beta-silicon nitride, boron-for-silicon substitution neighboring a vacancy on the nitrogen sublattice (B_Si–V_N), charge -1, spin 1/2, on the N site with 3 Si at a mean 1.73 Å, about Cs symmetry, nucleus: B with 3 N at 1.47 to 1.50 Å, part of the defect, 3.37 Å from the atom with the most spin | PBEsol on HSE06 geometries (remark: this charge is never the stable one) | isotropic component of the boron-11 hyperfine interaction 0.76 MHz | b(¹¹B) (A∥ = a + 2b) 0.92 MHz | boron-11 quadrupole coupling constant (QCC) 3.04 MHz | spin-up minus spin-down electron count in the atom's Voronoi cell 0.013 electrons
Zr-alloyed CaTiO3 perovskite with 7 Zr on the Ti sublattice per 8 formula units, single quasirandom supercell with P-1 symmetry at zero stress | r2SCAN+rVV10 (remark: not checked against measurements) | fraction of O character at the top of the valence band 0.96 | Ti weight at the conduction band minimum (CBM) 0.72 | Zr weight at the conduction band minimum (CBM) 0.17 | O weight at the conduction band minimum (CBM) 0.09